DFT results

According to r2SCAN with half a core hole, an O atom (of a hydroxyl; neighbours Ga at 1.86 Å (which has 5 O), In at 2.17 Å (6 O); H at 1.035 Å; 1.03 Å from the defect) at interstitial H (charge +1; as a hydroxyl; nearest metals Ga at 2.3 Å, Zn at 2.6 Å, In at 2.8 Å, In at 2.9 Å and In at 3.0 Å) in amorphous InGaZnO4 (remark: such values missed their lab check; a learned potential made the glass; includes a lasting rearrangement of the glass) has a change in oxygen K-edge X-ray absorption onset energy from that of the same atom without the defect of 0.95 eV and a change in oxygen K-edge X-ray absorption centroid energy from that of the same atom without the defect of 1.30 eV.